Computed values

Within DFT (r2SCAN), Ni1 Sb4 Sn1 Zr10 (I422) is found to have a cell volume per atom of 21.6 Å^3/atom. Y2Pd4Ga3Sn (P-4m2) was studied in DFT (r2SCAN), where its cell volume per atom equals 19.0 Å^3/atom. Within r2SCAN+rVV10, Ca1 In1 Rb1 Te3 (Cmcm) is found to have a cell volume per atom of 36.9 Å^3/atom. Within r2SCAN+rVV10, Ac1 Rb2 Sb1 Te4 (P2/m) is found to have a cell volume per atom of 40.1 Å^3/atom.